sodium barium uranium phosphide (Na₇BaUP) (P4/nmm) / r2SCAN meta-GGA / atomic volume 37.1 Å³ per atom
FePS₄ (P4̄2m) / r2SCAN+rVV10 / atomic volume 21.8 Å³ per atom
Be₂SiC₂ (P4₂/nmc) / r2SCAN meta-GGA / atomic volume 8.2 Å³ per atom
Be(BH₄)H (I2₁2₁2₁) / DFT (PBE) / atomic volume 8.9 Å³ per atom